First-principles data

monoclinic U2FeS5 in #15, arsenic replacing sulfur (As_S) (3-fold site), 1 in every 20 substituted by LDA (remark: doubtful: it includes the strain energy of another functional's geometry) => substitution energy 1.57 eV
monoclinic BaSbSe2F in #14, sheet, 1L by EV93 => mean electron mass 0.31 electron masses